Formula, System, Functional, Remark, "Infrared intensity I_⊥ (per cell, field perpendicular to the surface plane) [km/mol]"
α-cristobalite SiO2(101) with 4.9 single silanols per nm², "band of the antisymmetric deformation of CH3 bonded to C (2 modes per cell) at the reacting site after the step O-MoCl4* + BEt3 → O-MoEtCl3* + BEt2Cl (earlier: MoCl5 binds at O-H and loses Cl as HCl), 1.6 nm² cell", rev-vdW-DF2, not checked against measurements; the product may have lower forms, 0.0